DFT results

mBEEF gives PtAl3 (Pm-3m, cubic) a volume per atom of 14.7 Å³/atom.